alpha-quartz silicon(IV) oxide, nitrogen on the oxygen site complexed with magnesium on the silicon site, charge -1, spin 1, about C1 symmetry, nucleus: O with 2 Si at 1.60 to 1.62 Å, 2.71 Å from the atom with the most spin by PBEsol on HSE06 geometries -> isotropic ¹⁷O hyperfine coupling a -3.99 MHz, axial ¹⁷O hyperfine coupling b (A∥ = a + 2b) -1.42 MHz, quadrupole coupling eQVzz/h of ¹⁷O -4.82 MHz, net spin on the atom (in its Voronoi cell) 0.021 electrons